We ran LAK on ordered Sn0.25Si0.25Ge0.5(010) (Pmc2_1) (21.3 Å film, hydrogen-capped) and found that its electron affinity is 3.64 eV.
We ran DFT (r2SCAN) on the (001) surface of holmium dodecaboride (HoB12) (Fm-3m) (7.4 Å film) (remark: doubtful) and found that its density of states within about 0.2 eV of the Fermi level is 0.322 states/eV per atom and its spin polarisation near the Fermi level is -12.01 %.
We ran DFT (r2SCAN) on SrLa2(10-11) (P-3m1) (18.6 Å film) and found that its mean distance to the nearest neighbour is 3.683 Å, its distance between the film's outermost nuclei is 16.92 Å and its shortest distance between two atoms is 3.515 Å.
When chalcopyrite ZnSiSb2 is calculated with optB88-vdW (remark: doubtful: it includes the strain energy of another functional's geometry), the formation energy is 0.05 eV/atom.
We ran DFT (PBEsol) on a neutral Bi interstitial in PtPd9Bi2 (P4/mmm) (24-atom cell) and found that its density of states within about 0.4 eV of the Fermi level is 0.786 states/eV per atom.
We ran DFT (PBEsol) on Sn substituting for Si in Ba2MgSi2O7 (C2/c) (1 in 8) (remark: doubtful: the cell isn't fully relaxed) and found that its calculated widest gap near the Fermi level is 3.632 eV and its calculated gap between filled and empty levels is 3.632 eV. In the lab, Ba2MgSi2O7 (phase not stated) shows a band gap of 7.44 eV (approximate, host of Eu-doped phosphor, photoluminescence excitation).
We ran MACE-MPA-0 (machine-learned potential) on NiCu(100) (Pnma) (7.0 Å film) and found that its surface energy is 1.92 J/m2.
We ran r2SCAN+rVV10 on KAgC2(110) (P4/mmm) (9.0 Å film) and found that its surface energy is 0.25 J/m2.
When Mg4SnTe4Se (Cm) is calculated with hybrid DFT (HSE06), the formation energy is -0.88 eV/atom.
We ran hybrid DFT (HSE06) on PtCu(001) (I4_1/amd) (9.5 Å film) and found that its work function is 5.44 eV.
We ran DFT (r2SCAN) on the (11-20) surface of lithium hexafluoroplumbate (Li2PbF6) (P-31m) (5.0 Å film) and found that its electron affinity is 5.89 eV.
When a freestanding sheet of silver(II) triflate (AgC2S2O6F6) (P-1) (1 layer) is calculated with SevenNet-0 (machine-learned potential) (remark: doubtful: it includes the strain energy of another functional's geometry), the formation energy is -1.24 eV/atom.
When ordered Hg0.6Zn0.4Se0.2Te0.8 (Imm2) is calculated with hybrid DFT (HSE06), the formation energy is -0.42 eV/atom.
When zirconium germanate (ZrGeO4) (P4/nbm) is calculated with SCAN, the calculated band gap is 4.14 eV.
We ran HSEsol on In substituting for Ga in Sc4Pt3Ga (R-3m) (1 in 4) and found that its density of states within about 0.4 eV of the Fermi level is 0.434 states/eV per atom.
When the (100) surface of Pt8Ni (I4/mmm) (4.1 Å film) is calculated with hybrid DFT (HSE06), the magnetic moment is 0.69 μB/atom.
We ran vdW-DF on BaLaNO(11-20) (R3m) (11.3 Å film) and found that its calculated smallest direct gap is 1.414 eV.
When the (110) surface of Ta4W5Mo (P4/mmm) (6.8 Å film) is calculated with hybrid DFT (HSE06), the calculated band gap is 0.00 eV.
When the (001) surface of GeSi2O6 (C2/c) (9.0 Å film) is calculated with DFT (r2SCAN), the electron affinity is 5.54 eV.
When InSb3S6 (Cmc2_1) is calculated with r2SCAN+D3(BJ), the calculated smallest direct gap is 1.654 eV.
We ran hybrid DFT (HSE06) on a neutral missing N atom (next to 1 Al) in In4Al2N5As (Cm) (36-atom cell) and found that its density of states within about 0.4 eV of the Fermi level is 0.121 states/eV per atom.
When Au2GaSn2(010) (Cmc2_1) (13.0 Å film) is calculated with hybrid DFT (HSE06) (remark: doubtful: it includes the strain energy of another functional's geometry), the surface energy is 0.59 J/m2.
When a freestanding sheet of ordered GaTe0.5S0.5 (P6_3mc) (1 layer) is calculated with rSCAN (remark: doubtful: it includes the strain energy of another functional's geometry), the formation energy is -0.54 eV/atom.
When a sheet of InRhF6 (C2/m) (1 layer) is calculated with r2SCAN+D3(BJ), the cleavage energy is 0.29 J/m2.
When a neutral Se vacancy (site 5 of 10) in ZrSnPt3Se10 (P3m1) (45-atom cell, from the pure elements) is calculated with HSE06+D3(BJ) (remark: doubtful: it includes the strain energy of another functional's geometry), the formation energy is 1.73 eV.
We ran PET-MAD-S 1.6 (machine-learned potential) on Ti2VSi2Ge (Cmmm) and found that its formation energy is -0.41 eV/atom.
We ran DFT (r2SCAN) on a neutral missing O atom (site 3 of 3) in Mg3Zn4O7 (R3) (28-atom cell) and found that its mean outward shift of the defect site's first shell of neighbours is -0.104 Å and its largest shift of a host atom is 0.261 Å.
We ran DFT (PBEsol) on Sr2Pt2Al3 (C2/m) and found that its density of states within about 0.4 eV of the Fermi level is 0.433 states/eV per atom, its shear modulus (Hill average) is 40.38 GPa, its Young's modulus (Hill average) is 102.6 GPa, its Poisson's ratio (Hill average) is 0.270, its longitudinal speed of sound in a polycrystal is 4.261 km/s and its transverse speed of sound in a polycrystal is 2.391 km/s.
When Cd4Au4InSn3 (P-43m) is calculated with DFT (PBEsol) (remark: doubtful), the energy of mixing from CdAuSn and CdAuIn in the F-43m structure is 0.035 meV/atom.
We ran HLE17 on a neutral missing K atom (site 2 of 2) in K4RuN6O12 (R-3) (46-atom cell) (remark: doubtful: the run may have ended in a false, metastable or unconverged electronic or spin state) and found that its largest spin moment on one atom is 0.579 μB.
When a Zr dopant on a Sc site in ScNb2Al (P4/mmm) (1 in 8) is calculated with DFT (r2SCAN), the lattice constant a is 4.012 Å, the lattice constant c is 4.580 Å, the mean distance from the doped site to its 12 nearest neighbours is 2.980 Å and the change in volume per atom is 0.157 %.
When the (100) surface of W8Ru (I4/mmm) (9.4 Å film) is calculated with DFT (r2SCAN), the density of states within about 0.2 eV of the Fermi level is 0.885 states/eV per atom.